A Zr atom (bonded to 3 N and 5 C, and to N of the surface) of intact adsorbed ZrCp(NMe2)3 on pristine TiN(100) (0.86 nm⁻² coverage) was studied in RPBE ΔSCF on r²SCAN+rVV10 geometries (remark: its lab check passed, but had no case like this; its calibration, in a metal, may not carry over; less sure for a transition metal in a compound), where its BE(Zr 3d5/2) relative to the Fermi edge with single-line experimental calibration equals 180.72 eV.
a Sb cluster of 4 atoms on the Si(111) surface, each top Si site bearing a single CH<sub>3</sub> (without surface reaction) was studied in DFT (PBEsol) (remark: the same calculation in r2SCAN+rVV10 missed its lab check), where its energy of the heaped or upright form less the flat-lying form equals -1.96 eV.
Zr<sub>2</sub>CuSi<sub>4</sub> (Cmcm, orthorhombic) (r2SCAN-relaxed structure, c < a < b) was studied in DFT (r2SCAN), where its ballistic conductance per unit area across the (001) plane equals 0.355 ×10¹⁵ S/m², its ballistic conductance per unit area across the (100) plane equals 0.401 ×10¹⁵ S/m², its ballistic conductance per unit area across the (010) plane equals 0.170 ×10¹⁵ S/m², its ballistic conductance per unit area across the (110) plane equals 0.400 ×10¹⁵ S/m², its ballistic conductance per unit area across the (101) plane equals 0.337 ×10¹⁵ S/m² and its ballistic conductance per unit area across the (011) plane equals 0.355 ×10¹⁵ S/m².
The reaction InCH3(g) → InCH3* (adsorption of a growth species) on clean GaN(000-1) with a 2×2 Ga-adatom reconstruction (periodic surface cell, 1.05 nm²) was studied in rev-vdW-DF2//r²SCAN+rVV10 (remark: not checked against measurements; a bond of the slab itself opens), where its adsorption energy E(surface + adsorbate) − E(surface) − E(free adsorbate) equals -2.60 eV.
Within PBE0-D3(BJ)//ωB97X-D3(BJ), the gas-phase dissociative electron attachment e⁻ + SeH(SMe) → SeH + SMe⁻ (remark: not checked against measurements) is found to have a thermochemical reaction threshold ΔE(0 K) of 0.67 eV.
Within r²SCAN+rVV10, an isolated H<sub>2</sub> molecule on defect-free, free-standing hexagonal bilayer SiO<sub>2</sub> (noncovalently adsorbed) is found to have an out-of-plane distance of the mass center from the middle plane of the sheet of 4.19 Å, an acute angle between the molecule's axis and the sheet's normal of 35 degrees, a molecular Bader charge of 0.00 e, a nearest H–O distance (H in the molecule, O in the sheet) of 2.90 Å, a nearest H–Si distance (H in the molecule, Si in the sheet) of 3.59 Å and a H-H bond length in the molecule of 0.742 Å.
Within r²SCAN-D4//ωB97X-D3(BJ), the gas-phase electron-impact dissociative ionization SiClI<sub>3</sub> + e⁻ → I⁺ + SiClI<sub>2</sub> + 2e⁻ (remark: not checked against measurements) is found to have a thermochemical reaction threshold ΔE(0 K) of 13.13 eV.
the reaction BCl2* → BCl* + Cl* on Co(0001) was studied in harmonic transition-state theory on RPBE//rev-vdW-DF2 (remark: the saddle has no imaginary mode on a rigid slab; the saddle is mainly another motion than the bond's breaking), where its log10 k<sub>f</sub>(200 °C) in s⁻¹ equals 12.0, its log10 k<sub>f</sub>(300 °C) in s⁻¹ equals 12.1, its log10 k<sub>f</sub>(400 °C) in s⁻¹ equals 12.1 and its log10 of the site-normalized backward rate constant in s⁻¹ at unit coverages, 300 °C equals 3.5.
a freestanding (112)-oriented tetragonal ZrO<sub>2</sub> (P42/nmc) thin film with a thickness of 8 cation layers (hkl in the 3.6 × 3.6 × 5.2 Å cell setting, 4 H<sub>2</sub>O/37 Å² adsorbed on each face) was studied in LDA on r²SCAN+rVV10 geometries (remark: not checked against measurements; it may have no barrier to the lower form; sensitive to the arrangement of H; only metastable), where its absolute electrostatic potential energy difference between the vacuum regions on either side of the slab equals 0.01 eV.
detachment of CH<sub>3</sub>NC(CH<sub>3</sub>)NCH<sub>2</sub> from the Ru adatom of Ru(CH<sub>3</sub>NC(CH<sub>3</sub>)NCH<sub>2</sub>)* on Ru(0001), with CH<sub>3</sub>NC(CH<sub>3</sub>)NCH<sub>2</sub> remaining on the surface was studied in r²SCAN+rVV10//rev-vdW-DF2 (remark: this method puts whole depositions too far uphill), where its ΔE of reaction with adsorbates at infinite separation equals -0.18 eV.
An O atom (neighbours Ga at 1.80 Å (which has 4 O), Zn at 1.91 Å (2 O), In at 2.12 Å (5 O); 3.22 Å from the defect) at an O vacancy (charge 0; the missing O was bonded to 2 In, 1 Ga and 1 Zn; nearest metals Ga at 1.6 Å, Zn at 1.7 Å, In at 2.5 Å, In at 3.2 Å and Ga at 3.8 Å) in low-density amorphous InGaZnO<sub>4</sub> (5.24 g/cm³) was studied in DFT (r2SCAN) (remark: such values missed their lab check; a learned potential made the glass; the sign means little, as η is near 1), where its ¹⁷O QCC (C_Q) equals 2.78 MHz and its electric field gradient asymmetry parameter equals 0.99.
the gas-phase dissociation AlMe2Et → AlMe2 + C2H5 was studied in PBE0-D3(BJ)//ωB97X-D3(BJ) (remark: not checked against measurements), where its bond dissociation energy D_0 equals 3.10 eV.
Within PBEsol on r²SCAN geometries, tungsten substituting for copper in copper dialuminide (I4/mcm, tetragonal) (remark: not checked against measurements) is found to have a solution energy of W relative to bulk W and bulk Cu of 1.78 eV.
OH on O-precovered Mo(110) (8.0 O/nm²) (cell cross-section 1.12 nm^2) was studied in rev-vdW-DF2, where its shortest O–Mo bond length between adsorbate and surface equals 2.12 Å and its intramolecular O–H bond length of the adsorbed species equals 0.98 Å.
The reaction [C2H5O]* + Ru(EtCp)2 → EtCp* + [C2H5O]Ru(EtCp) (Ru(EtCp)2 = bis(ethylcyclopentadienyl)ruthenium) at a full inhibitor layer of ethanol (bound by EtOH + OH* → C2H5O* + H2O; 5.4 per nm²), less one molecule per cell, on a-Al<sub>2</sub>O<sub>3</sub> (7.2 OH/nm²) (supercell area 1.11 nm², p<sub>gas</sub> = 10 Pa) was studied in transition-state theory on ωB97M-V//r²SCAN+rVV10 (remark: not checked against measurements; a higher saddle may lie on the way; from a constrained structure, not a true saddle; one patch of a glass that a learned potential made; the products lie above the transition state; the slab has a lower form; with estimated vibrations), where its log10(k/s⁻¹) from the adsorbed state at 250 °C equals -29.9.
the product complex for RuO<sub>4</sub> + Si(OSiH<sub>3</sub>)<sub>3</sub> → RuO<sub>3</sub> + Si(O)(OSiH<sub>3</sub>)<sub>3</sub> in the gas phase (doublet; second reactant: a molecular model of an E′ centre, which is a threefold Si with an unpaired electron; surface modeled: silica) was studied in ωB97X-D3(BJ), where its scissile Ru–O bond distance equals 1.84 Å, its Mayer bond order of the reaction's scissile Ru–O bond equals 0.87, its silicon–oxygen distance for the bond that the reaction forms equals 1.67 Å and its Si-O MBO (bond formed on reaction) equals 1.01.